DFT results

Task: estimate the r2SCAN molecular dynamics result for one impact of a neutral 5 eV Cl atom on bare monoclinic HfO2(-111) (incident along the normal, on a line that passes 0.80 Å from O 1.2 Å below the top and 1.59 Å from Hf 1.2 Å below the top, slab at 0 K, depths below the host's highest atom, negative above it) (remark: one trajectory, not a mean).
Answer: depth coordinate of the projectile at time 83.7 fs -0.35 Å, depth coordinate of the projectile at time 104.7 fs -0.65 Å, depth coordinate of the projectile at time 146.4 fs -0.92 Å, depth coordinate of the projectile at time 211.6 fs -1.12 Å, depth coordinate of the projectile at time 322.6 fs -2.02 Å and depth coordinate of the projectile at time 406.6 fs -1.60 Å

Task: estimate the optB88-vdW//rev-vdW-DF2 result for SiH₂Cl₂* → SiHCl₂* + H* on Ru/Si-terminated CsCl-type RuSi(110) with 12.3 O/nm² preadsorbed (supercell area of 0.97 nm²) (remark: the same calculation in rev-vdW-DF2 missed its lab check on clean surfaces' barriers; the layer has a lower arrangement that the search missed; the surface itself rearranges; the search may have missed a lower arrangement of the layer; may include a further rebuilding of the surface; any barrier to entering the layer is left out; no saddle, and the path may rise further).
Answer: top of the proposed energy profile, with the gas-phase reactant as the zero of energy 0.07 eV

Task: estimate the r2SCAN with HSE06 band edges + a polaron self-interaction correction result for Ca substituting for Al in yttrium aluminum garnet (Y₃Al₅O₁₂) (Wyckoff 16a site, 6-fold coordinated by O, mean neighbour distance 1.92 Å) (remark: a charge may not be stable; the host's gap may be too narrow; the carriers probably lie mostly on the host's atoms; this method missed its lab check).
Answer: (0/−) charge transition level above the VBM 1.21 eV and (0/−) charge transition level below the CBM 5.04 eV

Q: What does RPBE//rev-vdW-DF2 give for C2H4 adsorbed on Al/Ru-terminated RuAl(110) (remark: the same calculation in rev-vdW-DF2 missed its lab check)?
A: The adsorption energy (negative values indicate binding) is -0.63 eV and the ΔEf [CH₄(g)/H₂(g) reference] is 1.79 eV.

Q: What does r2SCAN + T-matrix and Boltzmann transport give for interstitial Ni in 4H-carborundum (4H stacking, charge +1, 1 unpaired electron, free carriers not scattering phonons, mean over directions) (remark: this method missed its lab check on dopants that give free carriers; the defect's scattering is probably a little low; leaves out scattering by the defect's spin or reorientation; rough, as its electronic state depends on the k-points)?
A: The defect concentration for a 10% reduction in lattice thermal conductivity at 300 K is 2.4e+18 cm^-3 and the defect concentration for a 50% reduction in lattice thermal conductivity at 300 K is 4.4e+19 cm^-3.

Q: What does HSE06 on r2SCAN geometries give for AlP (F-43m) with Ge on 3.12% of the Al sites (7.6×10²⁰ cm⁻³) (periodic array of neutral dopants, at the undoped r2SCAN lattice, no spin-orbit coupling) (remark: this method missed its lab check; its carriers are neither clearly free nor bound)?
A: The computed bandgap shift upon doping, measured between the host-like band edges is -0.012 eV.

Task: estimate the transition-state theory on r2SCAN+rVV10 result for a single Ni adatom on the Al(110) surface (remark: this method missed its lab check on barriers; the adatom is metastable, as it's lower once it enters or rearranges the surface).
Answer: hopping rate per path in the easiest direction at 25 °C 7.7 s⁻¹, hopping rate per path in the easiest direction at 100 °C 1800 s⁻¹, hopping rate per path in the easiest direction at 250 °C 860000 s⁻¹ and hopping rate per path in the easiest direction at 400 °C 2.7e+07 s⁻¹

Task: estimate the DFT (r2SCAN) result for an O vacancy with added H and OH near the interface of GeO2 on Ge(001) (0.4 Å into the amorphous GeO2 from interface 1) (remark: one site in one model; one charge is only metastable; a lower structure may be missing; the same calculation in HSE06 missed its lab check).
Answer: +2/+1 trap level above the germanium valence band edge 0.58 eV, +2/0 trap level above the germanium valence band edge -0.35 eV and +1/0 trap level above the germanium valence band edge -1.29 eV